First-principles data

| compound | symmetry | case | theory | electron affinity [eV] |
|---|---|---|---|---|
| TaS4 | C2/c | (11-1) surface, ending in 3 S over S, from the bulk band edges | r2SCAN+rVV10 | 3.88 |
| mikasaite (Fe2(SO4)3) | - | (0001)-oriented surface, Fe-terminated, with 3 O beneath, from the bulk band edges | HSE06 | 6.60 |
| CsAg3Se2 | C2/m | (20-1) surface, ending in Ag over AgSe, from the bulk band edges | HSE06 | 3.64 |
| C10H14N2O8P2Zn2 | P21/c | (10-1) surface, ending in half a plane of H over HO (out of HO2), HP, CH, CO2, H, ZnN, C, C, C, C, C, C, ZnN, H, CO2, CH, H, HP, HO2 and 2 H, from the bulk band edges | r2SCAN+rVV10 | 3.65 |